{"formula": "La3PdPtGe4", "sg": "Cm", "xc": "PET-MAD-S 1.6 (machine-learned potential)", "bulk modulus [GPa]": 76}
{"formula": "PdSeI2(010) surface", "sg": "P-1", "case": "film thickness 12.8 Å", "xc": "hybrid DFT (HSE06)", "electron affinity χ [eV]": 5.7}
{"formula": "ordered Ba0.5Sr0.5O", "sg": "P4/mmm", "xc": "PBEsol+D3", "G_H [GPa]": 49.63, "E_VRH [GPa]": 125.0, "elastic stiffness coefficient c11 [GPa]": 147.8, "elastic stiffness coefficient c12 [GPa]": 64.21, "elastic stiffness coefficient c13 [GPa]": 44.73, "elastic stiffness coefficient c33 [GPa]": 177.0}
{"formula": "Ti4GeC2P", "sg": "P-6m2", "case": "neutral C_{i} center, simulation box of 32 atoms", "xc": "r2SCAN+D3(BJ)", "density of electronic states g(E) within roughly 0.4 eV on either side of the Fermi level [states/eV per atom]": 0.340}
{"formula": "L12 NbIr3", "xc": "rev-vdW-DF2", "density of electronic states g(E) within roughly 0.4 eV on either side of the Fermi level [states/eV per atom]": 0.437}
{"formula": "LaYInGa", "sg": "P4mm", "xc": "r2SCAN+D3(BJ)-ATM+SOC", "density of electronic states g(E) within roughly 0.4 eV on either side of the Fermi level [states/eV per atom]": 0.555}
{"formula": "ordered Cd0.75Zn0.25S", "sg": "Cc", "case": "neutral V_{Cd} center (site 3 of 3), 32-atom supercell, referenced to the pure elements", "xc": "MACE-MPA-0 (machine-learned potential)", "defect formation energy [eV]": 2.7}
{"formula": "Pd2PTe3", "sg": "P-3m1", "xc": "hybrid DFT (HSE06)", "density of electronic states g(E) within roughly 0.4 eV on either side of the Fermi level [states/eV per atom]": 0.338}
{"formula": "B20 NiSi", "sg": "P213", "case": "Li substituting for Ni, 1 in 16", "xc": "DFT (LDA)", "density of electronic states g(E) within roughly 0.4 eV on either side of the Fermi level [states/eV per atom]": 0.377}
{"formula": "La8Ir5Ni", "sg": "I-4", "case": "neutral V_{Ir} center (site 1 of 2), simulation box of 28 atoms", "xc": "DFT (PBEsol)", "density of electronic states g(E) within roughly 0.4 eV on either side of the Fermi level [states/eV per atom]": 0.631}
{"formula": "BaPt4In", "sg": "F-43m", "case": "neutral In_{Ba} center, 24-atom supercell, referenced to the pure elements", "xc": "hybrid DFT (HSE06)", "remark": "doubtful: it includes the strain energy of another functional's geometry", "defect formation energy [eV]": 1.7}
{"formula": "Sr2VN3", "sg": "C2/c", "case": "Ta_{V} center, 1 in every 4 substituted", "xc": "MACE-MPA-0 (machine-learned potential)", "substitution energy E_sub [eV]": -0.2}
{"formula": "Ta2Nb3C2N3", "sg": "P3m1", "case": "neutral V_{N} center (site 2 of 3), simulation box of 40 atoms", "xc": "DFT (PBEsol)", "density of electronic states g(E) within roughly 0.4 eV on either side of the Fermi level [states/eV per atom]": 0.424}
{"formula": "Sc3Ni4P4", "sg": "C2/m", "xc": "DFT (LDA)", "density of electronic states g(E) within roughly 0.4 eV on either side of the Fermi level [states/eV per atom]": 0.385}
{"formula": "Tl2MnSnCl6(11-20) surface", "sg": "R-3", "case": "film thickness 11.1 Å", "xc": "HSE12", "remark": "not the ground state", "IP [eV]": 6.7}
{"formula": "NiGe(10-10) surface", "sg": "P6/mmm", "case": "film thickness 10.0 Å", "xc": "DFT (r2SCAN)", "average distance from each atom to its closest neighbor [Å]": 2.398, "film thickness t from the outermost nuclear positions [Å]": 8.551, "minimum atomic pair distance r_min [Å]": 2.316}
{"formula": "Ti5Ru6As(001) surface", "sg": "Immm", "case": "film thickness 12.9 Å", "xc": "hybrid DFT (HSE06)", "electron work function [eV]": 4.7}
{"formula": "GaAlSeS", "sg": "P-3m1", "case": "sheet, 1 layer", "xc": "rVV10", "remark": "doubtful", "IP [eV]": 5.7}
{"formula": "ordered In0.25Ga0.75P0.25Sb0.75(010) surface", "sg": "P1", "case": "film thickness 4.3 Å", "xc": "hybrid DFT (HSE06)", "IP [eV]": 5.4}
{"formula": "pyrite-type MgTe2", "sg": "Pa-3", "case": "(110) surface, 9.9 Å film", "xc": "PET-OMat-S (machine-learned potential)", "surface energy σ [J/m²]": 0.4}
{"formula": "Rh5Al", "case": "(101) film, about 11 Å thick ({331} on the underlying cubic axes), with Co for the outermost Rh", "xc": "DFT (r2SCAN)", "net magnetic moment μ [μB/atom]": 0.5}
{"formula": "Hf2PtSi2", "sg": "P4/mbm", "xc": "DFT (r2SCAN)", "heat of formation [eV per atom]": -1.0}
{"formula": "Mg2LaSnGe(100) surface", "sg": "I4mm", "case": "film thickness 11.0 Å", "xc": "hybrid DFT (HSE06)", "remark": "doubtful: it includes the strain energy of another functional's geometry", "surface energy σ [J/m²]": 1.0}
{"formula": "AuPO4", "sg": "I-4", "xc": "hybrid DFT (HSE06)", "atomic volume [Å³/atom]": 13}